Computed values

| compound | system | method | remark | mean length of the stretching bonds [Å] |
|---|---|---|---|---|
| α-cristobalite SiO2(101) surface with 4.9 single silanol groups per nm² | band of the O-H stretch of hydrogen-bonded OH bonded to Si (the higher in wavenumber of 2 such; one mode per cell) at the reacting site after the step O-Ru(C5H5)(CO)2* + H2O → O-Ru(OH)(CO)2* + CpH (earlier: RuCpEt(CO)2 binds at O-H and loses Et as C2H6), A_cell = 1.6 nm² | rev-vdW-DF2 | the product may have lower forms | 0.984 |